CCSD(T)//ωB97X-D3(BJ) predicts that the Br-loss channel forming TiO⁻ in DEA to gaseous TiOBr (remark: not checked against measurements; some of this molecule's thresholds have a large triples correction) has a thermochemical reaction threshold ΔE(0 K) of 2.70 eV.
B2GP-PLYP-D3(BJ)//ωB97X-D3(BJ) predicts that the gas-phase dissociative ionization e⁻ + Y(iPr-fmd)2 → Y(iPr-fmd) + iPr-fmd⁺ (rearranged) + 2 e⁻ (iPr-fmd: N,N'-diisopropylformamidinato) (remark: not checked against measurements) has a thermochemical reaction threshold ΔE(0 K) of 10.40 eV.
r2SCAN-D4//ωB97X-D3(BJ) gives the gas-phase electron-impact dissociative ionization FeCl2(CO)2 + e⁻ → Cl⁺ + FeCl(CO)2 + 2e⁻ (remark: not checked against measurements; a ground state's spin is unsure) a thermochemical reaction threshold ΔE(0 K) of 16.12 eV.
CCSD(T)//ωB97X-D3(BJ) gives the formation of the InH2⁺/F⁻ ion pair in electron collisions with free InH2F molecules (remark: not checked against measurements) a thermochemical reaction threshold ΔE(0 K) of 8.46 eV.
B2GP-PLYP-D3(BJ)//ωB97X-D3(BJ) gives the gas-phase dissociative electron attachment e⁻ + Co(acac) → Co⁻ + acac (acac: acetylacetonato) (remark: not checked against measurements; spin-contaminated; an electronic state is unsure) a thermochemical reaction threshold ΔE(0 K) of 2.40 eV.
ωB97M-V//ωB97X-D3(BJ) predicts that the gas-phase dissociative electron attachment e⁻ + SiH3(dmae) → SiH3 + dmae⁻ (dmae: 2-dimethylaminoethoxo) (remark: not checked against measurements) has a thermochemical reaction threshold ΔE(0 K) of 3.02 eV.
CCSD(T)//ωB97X-D3(BJ) gives the gas-phase dissociative electron attachment e⁻ + ZnMe(NHMe) → Zn(NHMe)⁻ + CH3 (remark: not checked against measurements) a thermochemical reaction threshold ΔE(0 K) of 2.06 eV.
ωB97M-V//ωB97X-D3(BJ) gives the reaction HC3N(g) + e⁻ → C2H⁺(g) + CN(g) + 2e⁻ (parent molecule: cyanoacetylene) a thermochemical reaction threshold ΔE(0 K) of 18.32 eV.